Ru$_2$SrBaGe$_2$ [#99], 99Ru Mössbauer resonance
functional: r2SCAN
Ru isomer shift δ (vs. Ru metal): -0.47 mm/s
quadrupole coupling eQV_zz at the Ru site: 0.56 mm/s
main component V$_{zz}$ of the EFG tensor at Ru: 7.26 ×10²¹ V/m²
η$_Q$(Ru): 0.05

RuTiHf [#74], 99Ru Mössbauer resonance
functional: r2SCAN
Ru isomer shift δ (vs. Ru metal): 0.19 mm/s
quadrupole coupling eQV_zz at the Ru site: -0.85 mm/s
main component V$_{zz}$ of the EFG tensor at Ru: -11.0 ×10²¹ V/m²
η$_Q$(Ru): 0.05